SevenNet-l3i5+D3(BJ) (machine-learned potential) predicts that Cu2GeS2Te2Zn (space group C2, No. 5) (biaxially strained by +2.4% in the (001) plane) has a volume of 23 Å³ per atom.
GGA-PBEsol gives KLaZrSnO6 (space group P-421m) a volume of 13 Å³ per atom.